Calculated properties

| Formula | Symmetry | System | Functional | Remark | Franck–Condon energy EFC in final charge state -1, from the ground-state geometry of initial charge state -2 [eV] | Huang–Rhys factor in charge state -1, starting from the geometry of charge state -2 | Effective phonon energy at charge -1, -1/-2 configuration coordinate [meV] | Franck–Condon energy EFC in final charge state -2, from the ground-state geometry of initial charge state -1 [eV] | Huang–Rhys factor in charge state -2, starting from the geometry of charge state -1 | Effective phonon energy at charge -2, -1/-2 configuration coordinate [meV] |
|---|---|---|---|---|---|---|---|---|---|---|
| monoclinic HfO2 | P21/c | Zr on Hf's site next to a vacancy of O, on the O site with 4 Hf neighbours at a mean 2.20 Å, net spin 1 μB at charge -1 and 0 μB at charge -2 | DD-r²SCAN | the spin is unsure; such values missed their lab check | 0.73 | 18 | 30 | 0.64 | 16 | 29 |